Simulation summary

r2SCAN run on Pt₅Ag₄ (I4/mmm) finished: N(E) within ~0.4 eV of EF = 0.666 states/eV per atom, highest Gamma-point phonon wavenumber of the calculated cell = 179.4 cm^-1
PBEsol run on In₄GaP₃Sb₂ (R3m), +1.6% biaxial strain in the (11-20) plane finished: E_strained − E_unstrained = 4.361 meV/atom, avg. in-plane stress (+ = tension) = 1.512 GPa
r2SCAN+rVV10 run on La₂ScInO (P4/mmm) finished: atomic volume = 23.5 Å³ per atom
HISS+SOC run on LuSc₃S₄F₄ (I4mm), +2.25% biaxial strain in the (110) plane finished: atomic volume = 14.4 Å³ per atom